Calculated properties

crystal  space group  system  method  result
TiCrC  R3m  (11-20) surface, 8.9 Å film  HSE06 hybrid DFT  computed band gap 0.0 eV
vysotskite (palladium sulfide)  P42/m  Mg on the Pd site (Mg_Pd) (site 2 of 3), 1 in 16  DFT (PBEsol)  substitutional energy -1.3 eV
AgAl  P3m1  Au on the Ag site (Au_Ag) (site 3 of 3), 8.33% Au  r2SCAN meta-GGA  lattice parameter a 2.933 Å; cell length c 13.31 Å; average distance from the impurity site to the 12 nearest atoms 2.883 Å; per-atom volume change ΔV/V_0 0.014 %
ZrPdTe4  P-3m1  Ti on the Zr site (Ti_Zr), 1 in 4  PBEsol+DMFT  max. long-lived d moment (PM state) 0.332 μ_B; maximum short-time (τ = 0) d-shell moment 1.589 μ_B